Calculated properties

FeCu3Si4 (space group R3) by PBEsol -> density of states within about 0.2 eV of the Fermi level 0.443 states/eV per atom
GaInNAs (space group R3m), at 2 GPa by rVV10 -> density of states within about 0.2 eV of the Fermi level 0.244 states/eV per atom
Ru4NbTaTi2 (space group P4/mmm), +1% uniaxial strain along [110] by PBE (remark: doubtful) -> density of states within about 0.2 eV of the Fermi level 0.873 states/eV per atom
NbSe2, nanosheet by PBE -> density of states within about 0.2 eV of the Fermi level 0.866 states/eV per atom